DFT results

At the r2SCAN+rVV10 level, the reaction BuSH → C4H9S* + H* (by C-H scission; BuSH = butanethiol) on Mo (110), bare (lateral cell area: 1.12 nm²) (remark: not checked against measurements) shows a reaction energy (from the separated reactants to the adsorbed products) of -2.39 eV.
At the r2SCAN+rVV10 level, P21/c ZrO2 with 12.5% of the cations replaced by Y, charge-balanced by O vacancies at 3.12% site concentration (coherent with the (111) plane of the polar phase at +2% biaxial strain, in its own most stable orientation, one SQS supercell (Zr28Y4O62)) (remark: not checked against measurements) shows a mean static permittivity (at fixed strain) of 20.5, a static permittivity normal to the film (at fixed strain, with its long axis at about 55° to the film's normal, its twofold axis at about 55° to the film's normal and the normal within its obtuse angle) of 20.9, a mean optical permittivity of 4.83, a lowest principal static permittivity (at fixed strain) of 18.1, a middle principal static permittivity (at fixed strain) of 21.1 and a highest principal static permittivity (at fixed strain) of 22.4.
At the optB88-vdW//r2SCAN+rVV10 level, the reaction O-H* + Si2H6 → O-SiH2(SiH3)* + H2 on amorphous SiO2 with a methylated surface, used as a model of SiOCH, having 2.8 Si-CH3 and 1.4 OH per square nanometer (lateral cell area: 1.45 nm²) (remark: not checked against measurements; one patch of a glass that a learned potential made; the slab may have a lower form) shows a reaction energy (from the separated reactants to the adsorbed products) of -1.26 eV, a reaction energy (from the separated reactants to the separated products) of -1.19 eV and a desorption energy of the gaseous product of 0.07 eV.
According to r2SCAN + T-matrix and Boltzmann transport, Te_C in cubic diamond (carbon) (charge state -1, 1 unpaired electron, off-center Te, free-carrier scattering neglected) (remark: this method missed its lab check on dopants that give free carriers; leaves out scattering by the defect's spin or reorientation) has a lattice thermal conductivity at 300 K (1e17 defects/cm³) of 2300 W/(m K), a lattice thermal conductivity at 300 K (1e18 defects/cm³) of 2030 W/(m K), a lattice thermal conductivity at 300 K (1e19 defects/cm³) of 1140 W/(m K) and a lattice thermal conductivity at 300 K (1e20 defects/cm³) of 323 W/(m K).
According to r2SCAN meta-GGA, an In atom (bonded to 5 O at 2.04 to 2.23 Å) in a-InGaZnO4 (low density, 5.53 g/cc) (undefected host, quenched structure no. 8) (remark: such values missed their lab check, which had only other elements; a learned potential made the glass; the sign means little, as η is near 1) has a quadrupole coupling C_Q of ¹¹⁵In of 248 MHz and a field-gradient asymmetry η of 0.94.
At the r2SCAN meta-GGA level, w-Ga0.75Sc0.25N:Y with Y at 12.5% of cation sites (unstressed, one Ga30Sc12Y6N48 SQS, +P to −P along the lowest unconstrained path located, 48 f.u. switched) (remark: not checked against measurements) shows a switching barrier of 65.7 meV per formula unit.
According to rev-vdW-DF2, an ordered monolayer of the thiol C6HF5S (R-SH → RS* + ½ H2, R = pentafluorophenyl) on bare (111)-oriented copper surface (Γ = 3.04 molecules nm⁻², 1/cell) (remark: not checked against measurements) has a work function of the uncoated surface of 5.05 eV.
At the r2SCAN+rVV10 level, trimethylaluminum (TMA) adsorbed on clean Au(111) (molecular adsorbate, areal density 0.86 nm⁻²) (remark: the real surface's reconstruction is left out) shows a deformation energy of the surface of 0.15 eV, a deformation energy of the adsorbate of 1.82 eV, an interaction energy of the deformed adsorbate and surface of -2.99 eV and a nonlocal dispersion term of the adsorption energy of -0.55 eV.
At the DD-PBE0 level, an interstitial O2 molecule in amorphous In-Ga oxide (In:Ga = 2:1) (at a site beside a void where it rests at charge 0 as a triplet O2 molecule, with O bonded to no metal, and O bonded to no metal) (remark: a learned potential made the glass; not checked against measurements, and a related check on crystals missed; one site in one model; includes a lasting rearrangement of the glass) shows an effective correlation energy U of -0.18 eV.
At the B2GP-PLYP-D3(BJ)//ωB97X-D3(BJ) level, the gas-phase dissociative ionization e⁻ + TaCl2(OMe) → TaCl(OMe)⁺ + Cl + 2 e⁻ (remark: not checked against measurements) shows a thermochemical threshold energy at 0 K of 11.88 eV.
At the harmonic transition-state theory on r2SCAN+rVV10//rev-vdW-DF2 level, the dissociation of adsorbed CH3CH2CHC into adsorbed CH3CHCHC and H on Ru(10-15) (remark: the same calculation in rev-vdW-DF2 missed its lab check on barriers) shows a log10 of the forward rate constant in s⁻¹ (200 °C) of 12.9, a log10 of the forward rate constant in s⁻¹ (300 °C) of 12.8, a log10 of the forward rate constant in s⁻¹ (400 °C) of 12.8 and a log10 of the backward rate constant in s⁻¹ (300 °C, per site at unit coverages) of 6.2.
According to HISS, Pt_Ga in α-gallium mononitride (total magnetic moment 2 μB for q = -1 and 1 μB for q = -2) (remark: the carrier changes its orbital on the way; from an extrapolated curve; such barriers missed their lab check, and real ones can be far lower) has a classical capture barrier from the configuration-coordinate curves (hole capture at charge -2) of 2.14 eV.
According to r2SCAN meta-GGA, oxygen vacancy near the a-Al2O3/a-InGaZn4O7 interface (at a depth of 3.0 Å in amorphous Al2O3 from interface 2, 3-fold coordinated by Al) (remark: one site in one model; one charge is only metastable; includes a wider rearrangement of the stack; not converged with the cell's size; a lower structure may be missing; the same calculation in HSE06 missed its lab check) has a transition level above valence band of amorphous InGaZn4O7 (+2/+1) of 2.81 eV and a transition level above valence band of amorphous InGaZn4O7 (+2/0) of 2.26 eV.
According to ωB97M-V/SMD//B3LYP-D4, the Si–Si cleavage step in silicon wet etching by aqueous HF/acetic acid (cluster model Si(OH)3-SiH3) (extra explicit H2O: 3, etchant: 1 mol/L, preassociated, mechanism: associative) (remark: this method missed its lab check) has a Gibbs energy barrier at 25 °C (largest rise from the reactants or any minimum reached first) of 68.1 kJ/mol and a log10 of the Eyring rate per bond in s⁻¹ (25 °C, 1 mol/L of preassociated etchant) of 0.9.
According to r2SCAN+rVV10, a neutral Ga atom on Al's site in clean AlN(0001) slab with Al adatoms in 2×2 periodicity (periodic cell with a 1.00 nm² cross section) has a mean length of the Ga atom's bonds to the host (in an adatom's place) of 2.49 Å, a mean length of the Ga atom's bonds to the host (in the top atomic layer (a site that bears an adatom)) of 2.15 Å, a mean length of the Ga atom's bonds to the host (in the top atomic layer (a threefold site)) of 1.94 Å, a mean length of the Ga atom's bonds to the host (in the third atomic layer) of 1.96 Å and a mean length of the Ga atom's bonds to the host (in the fifth atomic layer) of 1.95 Å.
According to r2SCAN on r2SCAN+rVV10 geometries, a free-standing HfO2 slab (parent phase: tetragonal P42/nmc, orientation: (101), cation layers: 3) (indexing cell: 3.6 × 3.6 × 5.2 Å, surface substitution: O → 2 F, count on each face: 4 per 45 Å² cell) (remark: not checked against measurements) has an energy of the crystal that it was cut from relative to the bulk monoclinic (P21/c) phase of 147.5 meV per cation.
At the r2SCAN + Boltzmann transport with a constant mean free path level, MoP4 (C2/c) (r2SCAN structure, axes a < c < b) (remark: this method missed its lab check; its Fermi surface is small, so slight doping could change this greatly; the bands' parts of the mean Hall coefficient nearly cancel, so unequal scattering could change even its sign) shows an apparent carrier density from the size of the mean Hall coefficient at 295 K of 0.132 ×10²² cm⁻³ and a Hall mobility at 295 K per nm of mean free path of 2.72 cm²/(V s).
According to r2SCAN meta-GGA, manganese at the coincidence-lattice interface between Cu(111) and the Al-terminated (0001) face of wurtzite-structure AlN (0.72 nm² of interface per solute atom, surface cell ratio 13:9, relative rotation 13.9°, residual AlN strain -2.2% / -2.2%) (remark: not checked against measurements; an idealized interface, with no sites tried inside the AlN; the host has moments that may be an artifact; the conductor would break within itself first; includes a transfer of charge that parted faces wouldn't have) has a free-surface segregation energy from a substitutional site in bulk Cu (negative if bound) (solute on the AlN fracture surface) of 0.38 eV.
At the detailed balance with unit sticking on rev-vdW-DF2 level, TaBr5 adsorbed on the (110) facet of Al3Ta with Al as the terminating layer (remark: this method missed its lab check on binding energies) shows a log10 of the desorption rate constant in s⁻¹ (200 °C) of -6.8, a log10 of the desorption rate constant in s⁻¹ (300 °C) of -2.7 and a log10 of the desorption rate constant in s⁻¹ (400 °C) of 0.3.
According to HSE06 on r2SCAN geometries, an O atom (bonded to 2 In and 2 Zn; 2.94 Å from the defect) at an O vacancy (charge +2; the missing O was bonded to 3 In and 1 Zn; nearest metals Zn at 1.7 Å, In at 2.6 Å, In at 2.7 Å, In at 2.8 Å and Zn at 3.2 Å) in amorphous ternary oxide containing indium and zinc in a mole ratio of 1 to 3 (remark: such values missed their lab check; a learned potential made the glass; includes a lasting rearrangement of the glass) has a quadrupole coupling C_Q of ¹⁷O of -2.53 MHz.
At the B2GP-PLYP-D3(BJ)//ωB97X-D3(BJ) level, the reaction GeFI2(g) → GeI2(g) + F(g) (remark: not checked against measurements) shows a bond dissociation energy at 0 K of 3.42 eV.
At the r2SCAN+rVV10 level, trimethylchlorosilane (TMCS) adsorbed on clean Rh(111) (molecular adsorbate, areal density 1.01 nm⁻²) (remark: at best metastable, as a reacted form is lower in r2SCAN+rVV10) shows a deformation energy of the surface of 0.04 eV, a deformation energy of the adsorbate of 0.05 eV, an interaction energy of the deformed adsorbate and surface of -0.98 eV and a nonlocal dispersion term of the adsorption energy of -0.50 eV.
At the DD-RSH-CAM level, Si on Pb's site in tetragonal PbTiO3 (P4mm) shows a distance from the Si atom to its nearest neighbour, O (charge +2) of 1.67 Å, a displacement of the Si atom from the lattice site (charge +2) of 1.52 Å, a distance from the Si atom to its nearest neighbour, O (charge +1) of 1.76 Å, a displacement of the Si atom from the lattice site (charge +1) of 1.01 Å, a distance from the Si atom to its nearest neighbour, O (charge 0) of 1.92 Å and a displacement of the Si atom from the lattice site (charge 0) of 0.68 Å.
According to r2SCAN on r2SCAN+rVV10 geometries, intact adsorbed HBr on a-Al2O3 (7.2 F/nm²) (coverage 0.90 × 10¹⁴ cm⁻²) (remark: one small patch, and a learned potential made the glass; the surface is metastable, as it has a lower form; a bond of the surface opens) has a shift of the vacuum level by the adsorbate (relative to the adsorbate-free surface) of -0.06 eV.
At the ωB97M-V/SMD//B3LYP-D4 level, the second transition state in the aqueous cleavage of the Si-O bond of SiH2(OSiH3)-OSiH3 (a cluster model of hydrogen silsesquioxane) by OH⁻ (3 further explicit waters, etchant at 1 mol/L, associative path; at this point: Si-O breaks) shows a Si-O Wiberg bond order (bond to the leaving group) of 0.18, an intrinsic atomic orbital charge on the central Si of 1.35 e and an intrinsic atomic orbital charge on the leaving O of -1.03 e.
According to G0W0 from r2SCAN + r2SCAN relaxation energies, Y_B in cubic boron monophosphide (remark: less sure for a partly filled d or f shell; not converged with the cell's size; not checked against measurements) has a transition level above valence band (+1/0) of 0.94 eV.
According to r2SCAN with spin–orbit coupling + Boltzmann transport with a constant mean free path, ZrRu2 (P6_3/mmc, hexagonal) (r2SCAN-optimized geometry) (remark: not checked against measurements) has a transverse orbital magnetoresistance Δρ/ρ (averaged over three axes, with field times mean free path at 100 T nm) of 3.0 %, a transverse orbital magnetoresistance Δρ/ρ (averaged over three axes, with field times mean free path at 1000 T nm) of 68 %, a longitudinal orbital magnetoresistance Δρ/ρ (averaged over three axes, with field times mean free path at 100 T nm) of 1.4 % and a longitudinal orbital magnetoresistance Δρ/ρ (averaged over three axes, with field times mean free path at 1000 T nm) of 20 %.
At the ωB97M-V//r2SCAN+rVV10 level, the reaction N-MoCl4* + N2H4 → N-MoCl3(NHNH2)* + HCl (co-reactant's ligand exchange; following N-H* + MoCl5 → N-MoCl4* + HCl; the grafted Mo is bonded to one N of the surface; one surface proton has also moved) on β-phase Si3N4(0001) with surface group densities of 6.0 nm⁻² (NH2) and 6.0 nm⁻² (NH) (1.50 nm² slab cell) (remark: not checked against measurements) shows an adsorption energy before reaction (negative if bound) of -0.99 eV, a reaction energy (from the separated reactants to the separated products) of 0.58 eV, a reaction energy (from the separated reactants to the separated products, at the best site found) of 0.54 eV, a reaction energy (from the separated reactants to the adsorbed products, before desorption) of 0.23 eV and a desorption energy of the gaseous product of 0.35 eV.
At the PBE0-D3(BJ)//ωB97X-D3(BJ) level, the SF + F⁺ + 2e⁻ channel in the electron ionization of gas-phase SF2 (remark: not checked against measurements) shows a thermochemical threshold energy at 0 K of 21.17 eV.
At the r2SCAN+rVV10 level, a Cl atom (in Cl5Si2; bonded to Si; one of 5 alike) of reacted Si2Cl6 (split into Cl5Si2 (on Co) and Cl (on Co and Si)) on bare CoSi2(111), ending in a Si-Co-Si trilayer (coverage 0.91 per nm²) (remark: other products may be lower) shows a bond length Cl-Si of 2.04 Å and a height above the adsorbate-free surface's top heavy atom of 5.3 Å.
According to r2SCAN meta-GGA, a free-standing 0.72 nm thick (0001) film of TaN (P-6m2) (5 atomic layers, both faces Ta-terminated, with 6.7 O atoms/nm² adsorbed in an ordered layer on the top face) (remark: this method missed its lab check on elements' work functions) has a work function (mean of the top and bottom faces) of 5.21 eV.
According to r2SCAN meta-GGA, tetragonal (P42/nmc) Hf0.5Zr0.5O2 with uncompensated vacancies on 3.12% of the O sites (clamped to the polar phase's (001) plane at 0% biaxial strain, in its own lowest orientation, one quasi-random Hf16Zr16O62 cell) (remark: not checked against measurements) has a shortest edge of the pseudocubic cell of 5.052 Å, a middle edge of the pseudocubic cell of 5.067 Å and a longest edge of the pseudocubic cell of 5.261 Å.